Computed values

According to HSE06 + Boltzmann transport with a constant mean free path, NiAs-type RhTe (at the r2SCAN equilibrium geometry) (remark: the same calculation in r2SCAN missed its lab check; the mean Hall coefficient's sign depends on the scattering that is assumed) has an ordinary weak-field Hall coefficient at 295 K (negative if electron-like) (field along a) of 0.865 ×10⁻¹⁰ m³/C, an ordinary weak-field Hall coefficient at 295 K (negative if electron-like) (field along c) of -1.66 ×10⁻¹⁰ m³/C and an ordinary weak-field Hall coefficient at 295 K (negative if electron-like) (averaged over directions) of 0.024 ×10⁻¹⁰ m³/C. According to ωB97M-V//ωB97X-D3(BJ), the gas-phase dissociative ionization e⁻ + SnH2Et2 → SnHEt2⁺ + H + 2 e⁻ (remark: not checked against measurements) has a thermochemical threshold energy at 0 K of 9.71 eV. According to a collision-limit estimate on ωB97M-V//PBE0-D3(BJ), the gas-phase reaction BF3(py) → BF3 + pyridine (py: pyridine) (remark: not checked against measurements) has a log10 of an upper bound on the high-pressure rate constant in s⁻¹ (200 °C) of 6.6, a log10 of an upper bound on the high-pressure rate constant in s⁻¹ (300 °C) of 8.5 and a log10 of an upper bound on the high-pressure rate constant in s⁻¹ (400 °C) of 9.8. At the PBEsol ΔSCF on r2SCAN+rVV10 geometries level, an F atom (bonded to Al of the surface; one of 2 alike) of reacted SF6 (split into F3S (on Ni) and 3 × F (on Al)) on pristine NiAl (110) facet (at a coverage of 1.08/nm²) (remark: its lab check passed, but had no case like this; other products may be lower) shows a core-level F 1s binding energy (from the Fermi level, calibrated to one measured line) of 683.55 eV.